{"compound": "hexagonal La2O3", "space_group": "P-3m1", "system": "Al on La's site next to N on O's site, in its lowest form at each charge", "method": "HSE06", "remark": "the supercell may bias an open shell's anisotropy; not checked against measurements", "dΔE_f/dε for (001) in-plane biaxial strain (positive in tension), q = +2, εF = 0 at the VBM [meV/%]": 123, "lowest slope of formation energy vs. tensile strain among defect orientations, uniaxial stress along [100], charge +2, Fermi level at the valence band maximum [meV/%]": -62, "max. dE_f/dε over orientations (uniaxial stress ∥ [100], tensile ε > 0, q = +2, EF = E_VBM) [meV/%]": 81}
{"compound": "bare GaAs(110) surface", "system": "reaction PH3(g) → PH2* + H* (dissociative adsorption; PH2 goes to the Ga atom and H to the Bi atom) at two bonded surface atoms (bare Ga and bare Bi), 1.35 nm² cell", "method": "r2SCAN+rVV10", "difference in zero-point energy between the transition state and the adsorbed state [eV]": -0.14, "ZPE correction to the apparent activation barrier, measured from the separated reactants [eV]": -0.06, "zero-point correction to E_ads before reaction [eV]": 0.08, "zero-point vibrational energy (ZPVE) correction to the reaction energy of the product relative to the separated reactants [eV]": 0.00}
{"compound": "ordered Hf₀.₅Zr₀.₅O₂", "space_group": "Pc, No. 7", "system": "Au incorporated on the Hf sublattice (Au_Hf), polar orthorhombic phase, Hf and Zr in alternate (001) planes, charge -2, spin 1/2, about C1 symmetry, nucleus: Zr with 7 O at 2.05 to 2.23 Å, 3.44 Å from the atom with the most spin", "method": "PBEsol on HSE06 geometries", "remark": "hardly checked against measurements for such a metal; the isotropic part lacks core polarization", "⁹¹Zr anisotropic hyperfine coupling constant b (A∥ = a + 2b) [MHz]": -0.27}
{"compound": "Sn2 cluster adsorbed on Si(111) with 1 ML H (H to top Si atom ratio of 1:1)", "system": "lowest form found, unreacted with the surface", "method": "r2SCAN+rVV10", "remark": "this method missed its lab check; the intact adatom is only metastable; rests on an intact structure that is metastable against reacting with the surface", "binding energy per atom relative to isolated adatoms (positive = bound) [eV]": 0.78, "energy cost of splitting off one atom as an isolated adatom [eV]": 1.57}
{"compound": "interstitial Co in amorphous LaAlO₃", "system": "charge 0, mean over cells", "method": "DD-PBE0 on r2SCAN geometries", "remark": "not checked against measurements; a learned potential made the glass", "Em for migration 10 Å away from the lowest-energy site [eV]": 1.68}
{"compound": "gas-phase reaction Os(CO)5 → Os(CO)4 + CO", "method": "a collision-limit estimate on PBE0-D3(BJ)", "remark": "not checked against measurements", "common logarithm of an upper bound on the high-pressure-limit rate constant in s⁻¹ at 200 °C": -1.4, "common logarithm of an upper bound on the high-pressure-limit rate constant in s⁻¹ at 300 °C": 2.0, "common logarithm of an upper bound on the high-pressure-limit rate constant in s⁻¹ at 400 °C": 4.4}
{"compound": "aqueous-phase scission of the Si-N linkage of the cluster Si(OH)F₂-NHSiH₃ (model for Si3N4) by HO₂⁻, keeping the anion's O-O bond unbroken", "system": "3 further explicit waters, etchant at 1 mol/L, associative path", "method": "DLPNO-CCSD(T)/CBS//B3LYP-D4 plus ωB97M-V/SMD solvation", "remark": "this method missed its lab check", "ΔG(separated reactants → product complex) at 25 °C [kJ mol⁻¹]": -54.7}
{"compound": "the reaction Ir(MeCp)(chd)* → Ir(cyclo[C(CH2)CHCHCHCH])(chd)* + H* on Ir(211) precovered with 7.7 NH per nm²", "system": "1.82 nm² cell, chd: 1,3-cyclohexadiene", "method": "harmonic transition-state theory on optB88-vdW//rev-vdW-DF2", "remark": "the same calculation in rev-vdW-DF2 missed its lab check on clean surfaces' barriers; an adsorbate's ring lies on the surface, and has nearly left its metal; may be too fast, as any rise to the separated fragments isn't counted", "log10 of the forward rate constant in s⁻¹ at 200 °C": 2.6, "log10 of the forward rate constant in s⁻¹ at 300 °C": 4.4, "log10 of the forward rate constant in s⁻¹ at 400 °C": 5.6}
{"compound": "HfO2", "space_group": "Pca21", "system": "Ta on Hf's site next to Zr on Hf's site, charge -1, spin 1, about C1 symmetry, nucleus: Hf with 7 O at 2.05 to 2.23 Å, 3.42 Å from the atom with the most spin", "method": "PBEsol on HSE06 geometries", "remark": "the electron may be partly the host's own", "atomic spin population (Voronoi partitioning) [electrons]": 0.021}
{"compound": "H₂O* + Cl* → HCl* + OH* on Al-terminated Ni₂Al₃(101̄1)", "method": "harmonic transition-state theory on r2SCAN+rVV10//rev-vdW-DF2", "remark": "the same calculation in rev-vdW-DF2 missed its lab check on barriers", "log₁₀(k_−1/s⁻¹), reverse step, per site with θ = 1 for each reacting adsorbate, T = 300 °C": 12.0}
{"compound": "attack of HF on Si(OH)₃-OAl(OH)₂(H₂O) (a cluster representing aluminum silicate) that breaks the Si–O bond in water", "system": "3 further explicit waters, etchant at 1 mol/L, associative path", "method": "LC-ωPBE-D3(BJ)/SMD//B3LYP-D4", "remark": "this method missed its lab check; the metal has fewer neighbors than in many solids, so may react far more easily than its film; the metal may hold too few waters; forms with a further bridge, which can be much lower, were left out", "maximum Gibbs energy rise from the reactants or any minimum to a later transition state at 25 °C [kJ mol⁻¹]": 45.9, "log10 of the reaction rate per bond in 1/s from the Eyring equation at 25 °C with 1 M etchant": 4.7}
{"compound": "polar Pca2₁ ZrO₂ with cation-site fractions of 3.12% Si and 3.12% Ce", "system": "stress-free, one quasi-random Zr30SiCeO64 cell, lowest unconstrained path found for polarization reversal in 32 formula units", "method": "HSE06 on r2SCAN+rVV10 geometries", "remark": "not checked against measurements; the path passes a structure below both polar states; its saddle is one of uniform reversal", "energy barrier for polarization reversal [meV per formula unit]": 0.4}
{"compound": "cleavage of Si₃H₈* into SiH₃SiH₂SiH₂* + H* on a Mo₃Si(110) slab terminated by Si and pre-covered by 3.0 CO per nm²", "system": "1.35 nm² cell", "method": "r2SCAN+rVV10//rev-vdW-DF2", "remark": "not checked against measurements; it may split as it lands", "reaction energy with each species adsorbed separately [eV]": -0.09}
{"compound": "TaSi2", "space_group": "P6222", "system": "Ir on Si's site, rich limits set by the pure elements or spontaneous vacancies, ignoring other compounds", "method": "optB86b-vdW on r2SCAN geometries", "remark": "not checked against measurements", "solution energy of Ir under Ta-rich conditions, relative to bulk Ir [eV]": 0.20, "solution energy of Ir under Si-rich conditions, relative to bulk Ir [eV]": 0.88}
{"compound": "N out-diffusion at Al-terminated NiAl(100)", "system": "1.5 N atoms/nm², from its most stable site up to 2.15 Å deep to that on the surface", "method": "RPBE + harmonic transition-state theory on rescaled rev-vdW-DF2 geometries and vibrations", "remark": "not checked against measurements", "log₁₀(k/s⁻¹) at 200 °C": 10.5, "log₁₀(k/s⁻¹) at 300 °C": 11.0, "log₁₀(k/s⁻¹) at 400 °C": 11.3}
{"compound": "rutile SnO2", "space_group": "P42/mnm", "system": "Co on Sn's site, charge 0, spin 1/2, about D2h symmetry, nucleus: Sn with 6 O at 2.06 to 2.07 Å, 5.74 Å from the atom with the most spin, mean of 8 alike", "method": "DD-PBE0 on HSE06 geometries", "atomic spin population (Voronoi partitioning) [electrons]": 0.000}
{"compound": "gaseous Ru(CO)2(tBu-dad)⁺", "system": "doublet, cation of: dicarbonyl(1,4-di-tert-butyl-1,4-diazabutadiene)ruthenium", "method": "ωB97X-D3(BJ)", "ZPE [eV]": 8.462}
{"compound": "bare W(110)", "system": "band of the C-O stretch of O bonded to C and two W (one mode per cell) at the reacting site after the step Ru(dmbd)(CO)3 → Ru(dmbd)(CO)2* + CO* (dmbd = 2,3-dimethylbutadiene), 1.1 nm² cell", "method": "rev-vdW-DF2", "remark": "not checked against measurements; the product may have lower forms", "infrared intensity per cell for polarization perpendicular to the surface [km/mol]": 3.7}
{"compound": "the reaction Ti(N(CH3)2)2Cl2* → Ti(N(CH3)2)2Cl* + Cl* on Al-terminated Al3Ti(110) precovered with 17.1 Al per nm²", "system": "1.4 nm² cell", "method": "rev-vdW-DF2", "stretched Ti-Cl bond length in the TS geometry (bond breaking) [Å]": 3.23, "ν‡ (magnitude of the imaginary frequency, fixed slab) [1/cm]": 61, "net Bader charge of the adsorbate at the transition state [e]": -0.54, "zero-point energy contribution to the forward activation barrier [eV]": -0.02}
{"compound": "α-cristobalite SiO₂(101) surface with 4.9 single silanol groups per nm²", "system": "N atom (in C4H12NOSi; bonded to H, C and Si; accepting an H bond from O, donating an H bond to O) of the adsorbed product of the step O-SiH2(NHtBu)* + OH → O-SiH(NHtBu)(OH)* + H (earlier: SiH2(NHtBu)2 binds at O-H and loses NHtBu as tBuNH2), coverage 0.61 per nm²", "method": "PBEsol ΔSCF on r2SCAN+rVV10 geometries", "remark": "not checked against measurements; the product may have lower forms", "core-level N 1s binding-energy shift (relative to N bonded to H, C and Si in gaseous SiH2(NHtBu)2) [eV]": 0.44}
{"compound": "MgZnO2 (Pmc21) with Al on 6.25% of the Zn sites (1.3×10²¹ cm⁻³)", "system": "ordered alloy, periodic array of neutral dopants, at the undoped r2SCAN lattice, no spin-orbit coupling", "method": "LAK on r2SCAN geometries", "remark": "not checked against measurements", "ΔE_VBM (doped minus undoped, host cores aligned) [eV]": -0.034, "unfolded spectral weight of the valence band maximum [%]": 88, "aluminum character of the valence band edge [%]": 0.0, "conduction-band shift ΔEc relative to the undoped crystal, aligned at the host cores [eV]": -0.043, "spectral weight retained by the conduction band edge [%]": 100, "Al character of the CBM [%]": 1.2}
{"compound": "In-Ga-Zn oxide (amorphous, 1:1:2 metal atomic ratio)", "system": "O atom (bonded to 3 In and 1 Zn; 2.68 Å from the defect) at interstitial H (charge -1; as a hydroxyl; nearest metals Zn at 2.4 Å, In at 2.6 Å, In at 2.7 Å, Ga at 2.9 Å and Zn at 2.9 Å)", "method": "LAK on r2SCAN geometries", "remark": "such values missed their lab check; a learned potential made the glass; it may ionize in a larger cell; metals trap two of the electrons, and in HSE06 such forms are almost never as stable as charge +1; includes a lasting rearrangement of the glass; the sign means little, as η is near 1", "NQCC C_Q for ¹⁷O [MHz]": 1.39}
{"compound": "In-Ga-Zn oxide (amorphous, 1:3:6 metal atomic ratio)", "system": "O atom (bonded to 1 In, 1 Ga and 2 Zn; 3.05 Å from the defect) at an O vacancy holding two H (charge +2; as one H on metal and a hydroxyl; the missing O was bonded to 3 In and 1 Zn; nearest metals In at 2.2 Å, In at 2.4 Å, Zn at 2.5 Å, In at 3.1 Å and In at 3.2 Å)", "method": "LAK on r2SCAN geometries", "remark": "such values missed their lab check; a learned potential made the glass", "NQCC C_Q for ¹⁷O [MHz]": 2.04}
{"compound": "hydroxylated α-Al2O3(0001), with 15.3 bridging OH per nm²", "system": "intact adsorbed Mo(NtBu)2(NMe2)2, coverage 0.73 per nm²", "method": "r2SCAN on r2SCAN+rVV10 geometries", "adsorption-induced vacuum level shift ΔE_vac (relative to the surface without adsorbate) [eV]": -0.09}